Computed values

We ran HSE06 on the (11-20) surface of KPF6 (space group R-3) (3.7 Å film) and found that its calculated lowest direct band-gap energy E$_{dir}$ is 9.356 eV.
We ran HSE06 on the (110) surface of Cs2SeCl6 (space group Fm-3m) (14.5 Å film) and found that its calculated lowest direct band-gap energy E$_{dir}$ is 3.622 eV.
When ordered Hg$_{0.5}$Zn$_{0.5}$Se$_{0.5}$Te$_{0.5}$ (space group Pmn2$_{1}$) is calculated with N12-SX, the calculated lowest direct band-gap energy E$_{dir}$ is 0.488 eV.
When a (1 0 0) slab of In1 K1 Te2 (space group I4/mcm) (4.3 Å thick film) is calculated with HISS+SOC, the calculated lowest direct band-gap energy E$_{dir}$ is 3.013 eV.
We ran sX-LDA on a (0 1 0) slab of Br2 H2 O2 Pb1 Sr1 (space group Cm) (6.0 Å thick film) and found that its calculated lowest direct band-gap energy E$_{dir}$ is 3.798 eV.
When the (100) surface of BeCdSe2 (space group Pmn21) (7.8 Å film) is calculated with WC, the calculated lowest direct band-gap energy E$_{dir}$ is 2.223 eV.
We ran PBEsol on Cd1 Hg2 O6 Se1 (space group P-1) and found that its calculated lowest direct band-gap energy E$_{dir}$ is 1.153 eV.
We ran N12-SX on a (10-10) film of Pb1 S2 Sn1 (around 8 Å thick, {211} surface in the parent cubic setting, substitutional Sr on the outermost Pb sites) and found that its calculated lowest direct band-gap energy E$_{dir}$ is 0.979 eV.
We ran HISS on a (0 1 0) slab of Mg1 Pb2 S1 Se2 (space group Imm2) (11.8 Å thick film) and found that its calculated lowest direct band-gap energy E$_{dir}$ is 2.054 eV.
When Al2 O6 Pb1 Ti1 (space group C2/c) is calculated with HSEsol+SOC, the calculated lowest direct band-gap energy E$_{dir}$ is 4.492 eV and the hole conductivity effective mass (directional harmonic mean) is 1.358 m0.
When LuYO4 (space group Cm) is calculated with r2SCAN, the calculated lowest direct band-gap energy E$_{dir}$ is 4.378 eV.
When a (0 1 0) slab of Ag2 Br4 Pb1 (space group C2/m) (11.2 Å thick film) is calculated with HISS, the calculated lowest direct band-gap energy E$_{dir}$ is 3.217 eV.
When a sheet of Hf2 S9 Se1 Sn3 (space group Cm) (1-layer slab) is calculated with rev-vdW-DF2, the calculated lowest direct band-gap energy E$_{dir}$ is 1.267 eV.
When a sheet of Hf2Se3Te (space group Pm) (1 layer) is calculated with r2SCAN+D3(BJ), the calculated lowest direct band-gap energy E$_{dir}$ is 0.459 eV.
We ran PBEsol on the (010) surface of PbCd2Se3 (space group C2/c) (18.5 Å film) and found that its calculated lowest direct band-gap energy E$_{dir}$ is 0.643 eV.
When Bi1 K2 Rb1 (space group P-6m2) is calculated with HISS+SOC (remark: doubtful: the gap is so narrow that the bands may be crossed or inverted), the calculated lowest direct band-gap energy E$_{dir}$ is 0.112 eV.
When a (010) film of BeZnSe2 (about 8 Å thick ({110} on the underlying cubic axes)) is calculated with HSE06, the calculated lowest direct band-gap energy E$_{dir}$ is 3.601 eV.
We ran HSE06 on a (1 0 0) slab of ordered Ga$_{0.2}$Al$_{0.8}$As$_{0.6}$Sb$_{0.4}$ (space group I-4m2) (6.2 Å thick film) and found that its calculated lowest direct band-gap energy E$_{dir}$ is 0.857 eV.
We ran r2SCAN on a (11-20) slab of Ca1 H1 P1 Zn1 (space group P6$_{3}$mc) (4.0 Å thick film) and found that its calculated lowest direct band-gap energy E$_{dir}$ is 2.478 eV.
We ran HISS on the (010) surface of Ba3NF3 (space group P21/m) (8.0 Å film) and found that its calculated lowest direct band-gap energy E$_{dir}$ is 1.712 eV.
When Br3 Cs1 Sr1 (space group R-3) is calculated with PBEsol, the calculated lowest direct band-gap energy E$_{dir}$ is 4.550 eV.
When a (11-20) slab of ordered ZnS$_{0.25}$Se$_{0.75}$ (space group P3m1) (5.9 Å thick film) is calculated with HISS, the calculated lowest direct band-gap energy E$_{dir}$ is 3.807 eV.
We ran HISS+SOC on a (11-20) slab of Pb3 S3 Se1 Sn1 (space group R3m) (10.4 Å thick film) (remark: doubtful: the cell's symmetry or starting geometry may have kept it from a lower structure) and found that its calculated lowest direct band-gap energy E$_{dir}$ is 1.210 eV.
When the (100) surface of Ag2HgSI2 (space group Cmc21) (6.8 Å film) is calculated with PBEsol, the calculated lowest direct band-gap energy E$_{dir}$ is 1.637 eV.
We ran HSE06 on LaCoN3 (space group P-1) and found that its calculated lowest direct band-gap energy E$_{dir}$ is 1.677 eV.
When OsGa2 (space group Fddd) is calculated with TASK, the calculated lowest direct band-gap energy E$_{dir}$ is 1.153 eV.
When ordered Mg$_{0.25}$Cd$_{0.75}$S$_{0.5}$Se$_{0.5}$ (space group R3m) is calculated with HSE06, the calculated lowest direct band-gap energy E$_{dir}$ is 1.824 eV.
We ran rVV10 on Cl1 Sb1 Se1 (space group P2$_{1}$/m) and found that its calculated lowest direct band-gap energy E$_{dir}$ is 1.056 eV.
We ran HISS+SOC on a (0 0 1) slab of Lu2 Te3 (space group Fddd) (12.6 Å thick film) and found that its calculated lowest direct band-gap energy E$_{dir}$ is 1.812 eV.
We ran HSE06+D3 on Hf1 S1 Se9 Sn4 (space group Cm) and found that its calculated lowest direct band-gap energy E$_{dir}$ is 1.444 eV.
We ran HSE06+D3(BJ) on a sheet of Al1 P1 Se3 (space group R3) (1-layer slab) and found that its calculated lowest direct band-gap energy E$_{dir}$ is 1.808 eV and its hole conductivity effective mass (directional harmonic mean) is 0.344 m0.
We ran GW (G₀W₀@r2SCAN) on a (1 1 0) slab of Br1 F2 Hg1 Rb1 (space group P2$_{1}$/m) (3.9 Å thick film) and found that its calculated lowest direct band-gap energy E$_{dir}$ is 7.220 eV.